First-principles data

| Crystal | Case | Method | Remark | Surface energy [J m-2] |
|---|---|---|---|---|
| löllingite-type RuAs$_2$ | (1 0 0)-oriented surface, 5.4 Å film | DFT (LDA) | doubtful: it includes the strain energy of another functional's geometry | 2.41 |